Calculated properties

Compound	Space group	Case	Functional	Remark	Result
SnSTe	P21/m, #11	-	LDA	-	enthalpy of formation -0.29 eV atom⁻¹
Pd3Au3In2	Pmmm, #47	-1.5% uniaxial strain parallel to [001]	TASK	doubtful: the k-mesh, or the interpolation on it, may be too coarse	density of states within about 0.2 eV of the Fermi energy 0.345 states/eV per atom
Ga2Al2BSb5	R3m, #160	-	SCAN	-	density of states within about 0.2 eV of the Fermi energy 0.031 states/eV per atom
In3Pt2Ga4	C2/m, #12	in the Mg3Pt2Ga4 lattice	r2SCAN	-	mean nearest-neighbour distance 2.617 Å; mean bond length between the In site and its 14 nearest neighbours 2.967 Å